Computed values

compound, space group, method, MLIP-predicted bulk modulus (Reuss average) at 300 K [GPa]
La3NbSb5, P63/mcm, "a learned potential, Reuss's bound at 300 K, on a structure that the potential relaxed and DFT didn't", 67.4